Calculated properties

kappa-Co3AlC in Pm-3m, No. 221 / PBEsol+DMFT / max. long-lived d moment (PM state): 0.208 μ_B / maximum short-time (τ = 0) d-shell moment: 1.418 μ_B / quasiparticle mass enhancement: 1.555
CaGeF6 in R-3m / vdW-DF2 / hole conductivity effective mass (directional harmonic mean): 2.696 m_0 / relative energy vs. the R-3 polymorph: 70.57 meV atom⁻¹
ScCuTe2 in P-421m, No. 113 / PBEsol (remark: without LO-TO splitting) / maximum zone-center phonon frequency (no LO-TO splitting): 254 1/cm
RbLiHgTe in F-43m, No. 216 / AM05 / hole conductivity effective mass (directional harmonic mean): 0.523 m_0
Rb2NiBr5 in I4mm / PBEsol / elastic stiffness c44: 6.65 GPa / maximum local spin moment: 0.649 μ_B / Poisson's ratio (Voigt–Reuss–Hill average): 0.316 / longitudinal sound speed in the polycrystalline material: 2.273 km/s / transverse sound velocity vt of the polycrystalline aggregate: 1.179 km/s / elastic-constant Debye temperature TD: 123.0 K
YGaF6 in Fm-3m, No. 225 / TASK (remark: doubtful) / electron effective mass m*: 0.73 m_0
HgZn3Te3S in Cm / r²SCAN / average volume per atom: 27.8 Å³ per atom
ordered Mg0.375Cd0.125Zn0.5Te in P3m1, No. 156 / PET-OMAD-S (machine-learned potential) / average volume per atom: 30.7 Å³ per atom
Al6N2P2SbAs in P1, No. 1 / MS-B86bl (remark: doubtful: it includes the strain energy of another functional's geometry) / formation energy: -0.54 eV per atom
InSnS3 in P-31m, No. 162 / rVV10 / lowest optical-branch frequency at the BZ center (negative for an imaginary mode): 46.06 1/cm
Li2SrO2 in P-3m1, No. 164 / mBEEF / electron effective mass m*: 0.77 m_0
NaGaO2 in R-3m, No. 166, (0001)-plane biaxial strain: +2% / HSE06 / calculated lowest direct bandgap: 4.964 eV / ΔE vs. the undeformed cell: 9.384 meV atom⁻¹ / mean in-plane normal stress in the tension-positive convention: 7.102 GPa
ordered Cs0.5Rb0.5BrF in I4mm, No. 107 / PBEsol (remark: without LO-TO splitting) / maximum zone-center phonon frequency (no LO-TO splitting): 291 1/cm
Rb3TeF in Pm-3m, No. 221 / HSE06 (remark: without LO-TO splitting) / maximum zone-center phonon frequency (no LO-TO splitting): 177 1/cm
ordered HgSe0.75S0.25 in Amm2, No. 38 / MACE-MPA-0 (machine-learned potential) / average volume per atom: 31.7 Å³ per atom
NaSr2LaSe4 in P2/m, No. 10 / HSE06 / ⟨d⟩ from the Se site to its 6 NNs: 3.092 Å